| Compound | Space group | Functional | Remark | Enthalpy of mixing ΔH_mix from the R-3 end members MgGeO3 and MgSiO3 [meV/atom] |
|---|---|---|---|---|
| Mg2SiGeO6 | R3 | rSCAN | doubtful: it includes the strain energy of another functional's geometry | 6.833 |